Simulation summary

EAM (force field) predicts that Fe2Ni5Pt [Pmmm, No. 47] has a lowest optical phonon at the zone centre (negative if imaginary) of 111.6 cm⁻¹.

PBE predicts that N2NbTa [P-6m2, No. 187] (-1.2% biaxial strain in the (0001) plane) has a density of states within about 0.2 eV of the Fermi level of 0.065 states/eV per atom, an energy relative to the unstrained cell of 7.771 meV/atom and a mean in-plane stress, positive in tension of -9.389 GPa.

rev-vdW-DF2 gives S5SeSn2Zr [P3m1, No. 156] (on the lattice of Sn2PtS5Se) a hole mass (harmonic mean over directions) of 0.689 m_e.

r2SCAN gives GeSe3Sr [R32, No. 155] a volume of 27.9 Å³ per atom.

PBE+D3(BJ) predicts that HfSSe3Sn [P3m1, No. 156] has a shear modulus (Hill average) of 23.58 GPa, a Young's modulus (Hill average) of 58.11 GPa, an elastic constant C11 of 118.1 GPa, an elastic constant C12 of 27.62 GPa and an elastic constant C13 of 11.61 GPa.

WC predicts that AlAs2Ga [P4/mmm, No. 123] has a volume of 18.5 Å³ per atom.

MACE-MPA-0 (machine-learned potential) gives Pb2InNbO6 [Amm2] a bulk modulus of 81 GPa.

PBEsol predicts that TiWCN [Cm] (on the lattice of TiNbCN) has a mean distance to the nearest neighbour of 2.116 Å and a mean distance from the W site to its 6 nearest neighbours of 2.175 Å.

PET-MAD-S 1.6 (machine-learned potential) gives C2Lu6PbZn [P4/mmm, No. 123] a shear modulus (Hill average) of 66.18 GPa, a Young's modulus (Hill average) of 160.4 GPa, an elastic constant C11 of 190.7 GPa, an elastic constant C12 of 43.11 GPa, an elastic constant C13 of 42.53 GPa and an elastic constant C33 of 197.4 GPa.

rev-vdW-DF2 gives C2Ge5Pb [P3m1, No. 156] (at 0.5 GPa) a change in volume of -0.696 %.

PBEsol predicts that AgCu3O2 [R-3m] has a volume of 13.8 Å³ per atom.

PBEsol predicts that Al3N4Sc [Pm-3m, No. 221] has a shear modulus (Hill average) of 195.2 GPa, a Young's modulus (Hill average) of 461.3 GPa, an elastic constant C11 of 428.6 GPa, an elastic constant C12 of 148.4 GPa and an elastic constant C44 of 243.6 GPa.

PBE gives BaBiFeO6Pb [F-43m, No. 216] (spins alternating (001) planes) a net magnetic moment of 0.00 μB per atom.

PBEsol gives InAlAsSb [P3m1] (-3% uniaxial strain along [11-20]) a density of states within about 0.2 eV of the Fermi level of 0.054 states/eV per atom.

PBEsol gives ScNbO4 [Cmmm] a lowest optical phonon at the zone centre (negative if imaginary) of -113.0 cm⁻¹ and a mean electronic relative permittivity of 5.826.

PBEsol predicts that GeHfP8Si4 [I-4, No. 82] has a density of 4.008 g/cm³, a mean distance to the nearest neighbour of 2.286 Å, a lattice constant a of 8.630 Å, a lattice constant c of 6.802 Å and a mean distance from the P site to its first shell of neighbours of 2.318 Å.